crystal & system & functional & remark & Al 2p3/2 core-level shift with respect to the substrate line [eV] \\
\hline
amorphous Al2O3 with 7.2 F per nm² & surface Al atom (bonded to 5 O, and to F of the adsorbate; 5.5 Å below the adsorbate-free surface's top heavy atom) beside reacted HF (split into F (on Al) and H (on O)), coverage 0.90 per nm² & PBEsol ΔSCF on r2SCAN+rVV10 geometries & its lab check passed, but had no case like this; one small patch, and a learned potential made the glass; the surface is metastable, as it has a lower form; other products may be lower & -0.02 \\